DFT results

[rev-vdW-DF2] reaction Ta((CH3)3CN)(N(CH3)2)2(NH3)* → Ta((CH3)3CN)(N(CH3)2)2(NH2)* + H* on N-terminated ε-TaN(10-11): stretched N-H bond length in the TS geometry (bond breaking) = 1.29 Å, magnitude of the imaginary vibrational wavenumber at the saddle point, slab kept rigid = 1330 cm-1, net atomic Bader charges summed over the adsorbate in the transition state = -0.27 e, zero-point energy correction to the forward activation energy = -0.16 eV
[rev-vdW-DF2] MoO(NH₃)Cl₃* rearrangement to MoO(HCl)(NH₂)Cl₂* over Mo/N-terminated β-Mo₂N(001): stretched N-H bond length in the TS geometry (bond breaking) = 1.50 Å, Cl-H separation at the saddle point for the nascent bond = 1.45 Å, magnitude of the imaginary vibrational wavenumber at the saddle point, slab kept rigid = 458 cm-1, net atomic Bader charges summed over the adsorbate in the transition state = -1.22 e, zero-point energy correction to the forward activation energy = -0.17 eV